Simulation summary

When CuAl (Pmmn, #59) is calculated with DFT-PBEsol, the formation energy is -0.2 eV per atom. Experimentally, CuAl (C2/m) has a formation enthalpy of -9.5 kcal/mol (298 K).